Simulation summary

compound	space group	case	experiment	functional	remark	result
KHg2F6	C2/m	-	-	r2SCAN+rVV10	-	N(EF) with SOC 0.30 per eV per atom
D019 WCo3(10-11) surface	No. 194	2 Co termination above WCo	-	DFT-r2SCAN	-	tensile surface stress τ averaged over in-plane directions 2.7 N/m
CaIrO3-type magnesium metagermanate	-	Al substituting for Ge (Al_Ge)	-	r2SCAN with HSE06 band edges	further charges may be stable	E_ZPL (electron capture, initial charge 0) 3.31 eV; relaxation energy for electron capture in charge state 0 1.47 eV; average phonon energy ⟨ħω⟩ for electron trapping at a defect of charge 0 69 meV; S (Huang–Rhys, lower bound) for e⁻ capture at q = 0 21.4; classical barrier for electron capture by multiphonon emission at a center of charge 0 0.58 eV; emission peak energy for radiative electron capture in charge state 0 1.84 eV
double perovskite Ba2YSbO6(100) surface	No. 225	O termination above 2 Ba, from the bulk band edges	-	DFT-HSE06	-	electron affinity -0.68 eV
ordered Hg0.5Cd0.5Te(100) surface	No. 115	a half layer of HgTe termination above CdTe, from the bulk band edges	-	r2SCAN+rVV10	-	ionisation energy 5.31 eV
wurtzite CdS	P63mc	N on S's site, in the growth that favours it most	-	r2SCAN+rVV10 with HSE06 band edges	-	formation energy at the VBM for charge state +3 3.29 eV; formation energy at the VBM for charge state +2 2.94 eV; formation energy at the VBM for charge state 0 3.45 eV; formation energy at the VBM for charge state -1 4.09 eV
In2Ge2O7	Fd-3m	interstitial O	-	DFT-HSE06	-	(+2/0) level relative to the valence band maximum 1.03 eV; (+2/0) level's depth below the conduction band minimum 2.06 eV
CaTe2O5	No. 14	Ni substituting for Te (Ni_Te), site 4e at 0.35 0.14 0.49	-	r2SCAN with HSE06 band edges	-	(−2/−4) level relative to the valence band maximum 4.14 eV; (−2/−4) level's depth below the conduction band minimum 0.57 eV
CuSi2P3	Cc	O on P's site, site 4a at 0.12 0.08 0.37	-	DFT-HSE06	-	(+1/0) level relative to the valence band maximum 0.95 eV; (+1/0) level's depth below the conduction band minimum 0.03 eV
AgNbO(SeO3)2(100) surface	No. 63	Se termination above O	-	r2SCAN+rVV10	-	surface energy γ 0.31 J/m²
o-hafnium dioxide	No. 29	Si substituting for Hf (Si_Hf)	-	DFT-HSE06	-	(0/−1) level relative to the valence band maximum 4.85 eV; (0/−1) level's depth below the conduction band minimum 1.23 eV; (−1/−2) level relative to the valence band maximum 4.97 eV; (−1/−2) level's depth below the conduction band minimum 1.12 eV
ordered Hg0.25Zn0.75S(010) surface	No. 31	Zn2S2 termination above S, from the bulk band edges	-	DFT-r2SCAN	-	ionisation energy 6.20 eV
zinc-blende InP	F-43m	In vacancy	-	DFT-HSE06	v_In can rearrange into a lower defect; shallow levels aren't counted	lowest stable q -3 e
La2NiAl4Ge2(001) surface	No. 139	La termination above Ge	-	DFT-r2SCAN	-	surface energy γ 0.76 J/m²
rutile titanium(IV) oxide(100) surface	No. 136	O termination above Ti, from the bulk band edges	TiO2 (rutile, P42/mnm): electron affinity 3.9 eV (approximate)	DFT-HSE06	-	electron affinity 5.15 eV
cubic zirconium oxide sulfide	-	Er substituting for Zr (Er_Zr), in the growth that favours it most	-	r2SCAN with HSE06 band edges	further charges may be stable	formation energy at the VBM for charge state 0 1.84 eV; formation energy at the VBM for charge state -1 2.07 eV